DFT results

HSE12 gives Zr2CSi (P63/mmc, No. 194) a lowest optical phonon at the zone centre (negative if imaginary) of 85.43 cm⁻¹.

r2SCAN gives Cu3TaSe2Te2 (Cmm2, No. 35) a volume of 24.7 Å³ per atom.

PBEsol gives La6Te4SO (C2/m, No. 12) a density of states within about 0.4 eV of the Fermi level of 0.589 states/eV per atom.

optPBE-vdW predicts that Zr2Te (P63/mmc, No. 194) (fixed Zr2Se cell) has a lowest optical phonon at the zone centre (negative if imaginary) of 74.72 cm⁻¹.